First-principles data

non-crystalline In-Ga oxide of metal composition In:Ga = 3:1, In atom (bonded to 4 O; 3.60 Å from the defect) at an O vacancy holding one H (charge -1; as H on metal; the missing O was bonded to 3 In and 1 Ga; nearest metals In at 2.1 Å, In at 2.2 Å, Ga at 2.5 Å, In at 2.7 Å and In at 3.6 Å); HSE06 on r²SCAN geometries (remark: such values missed their lab check, which had only other elements; a learned potential made the glass; it may ionize in a larger cell; metals trap two of the electrons, and in HSE06 such forms are almost never as stable as charge +1); quadrupole coupling C_Q of ¹¹⁵In 241 MHz
CH3NCH2(ads) on RuAl(110) with Al/Ru termination; r²SCAN+rVV10//rev-vdW-DF2 (remark: the same calculation in rev-vdW-DF2 missed its lab check; the slab's lower magnetic state isn't used); adsorption energy (negative if bound) -2.15 eV; formation energy (against CH4(g), NH3(g) and H2(g)) 1.34 eV
(001)-oriented GaAs with a clean c(4×4)α surface, reaction P2(g) → P2* (adsorption of a growth species), 1.28 nm² supercell; HSE06-D3(BJ)//r²SCAN+rVV10 (remark: not checked against measurements); adsorption energy (negative if bound) -1.49 eV
bare (111)-oriented iridium surface, ordered monolayer of the carboxylic acid C12H24O3 (R-COOH → RCOO* + ½ H2, R = 11-hydroxyundecyl), packing density 5.24 molecules/nm², 1 per supercell; optB88-vdW on rev-vdW-DF2 geometries (remark: not checked against measurements; noisy by about 0.05 eV); work function of the uncoated surface 5.77 eV
non-crystalline In-Zn oxide of metal composition In:Zn = 5:1, O atom (bonded to 3 In; 3.46 Å from the defect) at interstitial H (charge +1; as a hydroxyl; nearest metals In at 2.6 Å, In at 2.8 Å, In at 2.9 Å, In at 2.9 Å and In at 3.1 Å); r2SCAN (remark: such values missed their lab check; a learned potential made the glass); quadrupole coupling C_Q of ¹⁷O 5.14 MHz; field-gradient asymmetry η 0.14
bare (-111) surface of monoclinic HfO2, reaction SiMe3(NHSiMe3) → SiMe3* + NHSiMe3* (dissociative adsorption), cell area 1.31 nm²; r²SCAN+rVV10 (remark: charges from the smooth valence density); Bader charge of the reacting Hf atom at the transition state 2.65 e; Bader charge of the reacting O atom at the transition state -1.42 e; Bader charge of the reacting Si atom at the transition state 2.89 e; Bader charge of the reacting N atom at the transition state -1.85 e
polar orthorhombic (Pca21) ZrO2 with Ba on 3.12% of the cation sites and W on 3.12% of the cation sites, stress-free, one quasi-random Zr30BaWO64 cell; PBEsol (remark: not checked against measurements; uncertain, as one strain is very soft); Hill bulk modulus 184 GPa; Hill shear modulus 93 GPa
second saddle point on the aqueous HF pathway breaking the Ti-N bond of Ti(OH)3-NH2, a cluster model of a surface-oxidised nitride of Ti, 3 further explicit waters, etchant at 1 mol/L, a path on which the metal first binds the new group; at this point: Ti-N breaks; B3LYP-D4/C-PCM; magnitude of the imaginary frequency 149 cm-1
a-InGaZnO4 (cooling rate 3 K/ps), Zn atom (bonded to 5 O; 3.91 Å from the defect) at an O vacancy holding one H (charge -1; as H on metal; the missing O was bonded to 2 Ga and 2 Zn; nearest metals Ga at 1.6 Å, Zn at 1.7 Å, Zn at 2.0 Å, Ga at 2.5 Å and Zn at 3.4 Å); LAK on r²SCAN geometries (remark: such values missed their lab check; a learned potential made the glass; it may ionize in a larger cell; metals trap two of the electrons, and in HSE06 such forms are almost never as stable as charge +1); quadrupole coupling C_Q of ⁶⁷Zn 16.3 MHz
monoclinic zirconium oxide, Ti_Zr-Si_Zr complex, charge +1, spin 1/2, about C1 symmetry, nucleus: Si with 4 O at 1.64 to 1.68 Å, part of the defect, 2.83 Å from the atom with the most spin; DD-PBE0 on HSE06 geometries (remark: a lower, rearranged state exists; the isotropic part lacks core polarization); isotropic ²⁹Si hyperfine coupling a 18.7 MHz; axial ²⁹Si hyperfine coupling b (A∥ = a + 2b) 0.70 MHz
loss of one O atom from adsorbed O3 to the Ru(0001) surface, leaving O2* and O*, at a C2H5 precoverage of 2.9 per nm², supercell area of 1.02 nm²; harmonic transition-state theory on RPBE//rev-vdW-DF2 (remark: an adsorbed state may be short-lived; it may split as it lands; the layer rearranges into a higher form than its reference, and a lower one may exist; the search may have missed a lower arrangement of the layer; no saddle, as the path falls straight to the products; may be too fast, as any rise to the separated fragments isn't counted; a reactant or product has no intact minimum); log10 of the backward rate constant in s⁻¹ (300 °C, per site at unit coverages) -14.6
reaction Ni(tmeda)(C2H5)Cl* + H* → Ni(tmeda)Cl* + C2H6* on Al-terminated Ni2Al3(10-11), tmeda: tetramethylethylenediamine; harmonic transition-state theory on optB88-vdW//rev-vdW-DF2 (remark: the same calculation in rev-vdW-DF2 missed its lab check on barriers); log10 of the backward rate constant in s⁻¹ (300 °C, per site at unit coverages) -10.2
SiO2(101) (α-cristobalite, 4.9 single silanols/nm²), band of the bend of OH bonded to Si (mixed with the Si-O stretch of OH bonded to Si; motion of the slab's own bonds; 2 modes per cell) at the reacting site before the step O-HfI3* + H2O → O-HfI2(OH)* + HI (earlier: HfI4 binds at O-H and loses I as HI), 1.6 nm² surface cell; PBEsol (remark: not checked against measurements); infrared intensity (per cell, field normal to the surface) 130 km/mol
indium(III) arsenide (InAs) (F-43m), under (111)[-1-12] shear, all other stress components relaxed; HSE06 on r²SCAN geometries (remark: on a coarse k-mesh that may miss the band edges); band gap (at r2SCAN's highest stress) 0.00 eV
germanium (Ge), N_Ge-Ga_Ge complex, spin-1/2 defect with charge -1, symmetry close to C3v, in the experimental host lattice; HSE06 (remark: the cell is far too small for this state; sensitive to the k-mesh); net spin on all the Ga atoms 0.03 electrons; net spin on all the Ge atoms 0.91 electrons; net spin on all the N atoms 0.07 electrons
amorphous In-Zn oxide (In:Zn = 1:5), Zn atom (bonded to 4 O; 3.64 Å from the defect) at an O vacancy (charge +2; the missing O was bonded to 3 In and 1 Zn; nearest metals In at 2.3 Å, In at 2.4 Å, In at 2.7 Å, Zn at 2.8 Å and Zn at 3.2 Å); LAK on r²SCAN geometries (remark: such values missed their lab check; a learned potential made the glass; the sign means little, as η is near 1); quadrupole coupling C_Q of ⁶⁷Zn 11.9 MHz